Computed values

crystal; symmetry; system; method; remark; lowest principal value of the elastic dipole (positive if it expands the crystal) (charge +1, Fermi level at the valence band top) [eV]; middle principal value of the elastic dipole (positive if it expands the crystal) (charge +1, Fermi level at the valence band top) [eV]; highest principal value of the elastic dipole (positive if it expands the crystal) (charge +1, Fermi level at the valence band top) [eV]
α-Al2O3; R-3c; Zn on Al's site next to Zr on Al's site, in its lowest form at each charge; HSE06; "the supercell may bias an open shell's anisotropy; not checked against measurements"; 23.6; 25.9; 28.2